With TM, we obtain for MnCo₃Al₂Ga₂ (P4/mmm, #123) (P4/mmm ordered phase, 17% dissimilar pairs) a N(E) within ~0.4 eV of EF of 0.449 states/eV per atom, a spin polarization near the Fermi level of 1.00 % and a maximum local spin moment of 2.384 μB.
Calculations on Nb₂CoAl₄ (Cm, #8) with HSE06 hybrid DFT yield a N(E) within ~0.2 eV of EF of 0.228 states/eV per atom, a spin polarization near the Fermi level of 11.43 % and a maximum local spin moment of 1.862 μB.
With revTPSS, we obtain for Rb₄Te₃Se (Pm, #6) a me* of 0.85 m_0.
With r2SCAN meta-GGA, we obtain for CsKNaP (P3̄m1, #164) a me* of 0.19 m_0.